{"formula": "Zr2In2CN3", "sg": "P4/mmm", "xc": "DFT-PBEsol", "remark": "doubtful: the cell and its end members may not have kept one structure", "alloy formation enthalpy from the Pm-3m parent compounds In4CN3 and Zr4CN3 [meV atom⁻¹]": 103.0}
{"formula": "Zr3InCN3", "sg": "P4/mmm", "xc": "WC", "remark": "doubtful: it includes the strain energy of another functional's geometry", "alloy formation enthalpy from the Pm-3m parent compounds In4CN3 and Zr4CN3 [meV atom⁻¹]": 80.79}